B5NbZr5 (No. 12)
functional: DFT-PBEsol
formation energy from the elements: -0.5 eV/atom

Cu4La3Ru2 (No. 12)
functional: DFT-HSE06
remark: doubtful: it includes the strain energy of another functional's geometry
formation energy from the elements: -0.1 eV/atom

Ti3Pd2PtIn3 (P-62m)
functional: DFT-r2SCAN
formation energy from the elements: -0.5 eV/atom

CoHf3Sb2Zr3 (No. 189)
functional: MACE-MPA-0 (machine-learned potential)
formation energy from the elements: -0.6 eV/atom

AgTi4Zn (No. 123)
functional: r2SCAN+SOC
remark: doubtful: it includes the strain energy of another functional's geometry
formation energy from the elements: -0.1 eV/atom

Mo3Nb2Ta (No. 38)
functional: DFT-HSE06
remark: doubtful: it includes the strain energy of another functional's geometry
formation energy from the elements: -0.1 eV/atom

Ca2GeIn2Sr (No. 63)
functional: DFT-r2SCAN
formation energy from the elements: -0.6 eV/atom

LaNiCuSi2 (P4/nmm)
functional: DFT-HSE06
remark: doubtful: it includes the strain energy of another functional's geometry
formation energy from the elements: -0.7 eV/atom